Within PBE, cubic InTlCs2F6 [Fm-3m] is found to have a mean atomic volume of 22.3 Å³ per atom.
Within PET-OMat-S (machine-learned potential), trigonal ordered Cd0.25Zn0.75S [P3m1] is found to have a mean atomic volume of 21.6 Å³ per atom.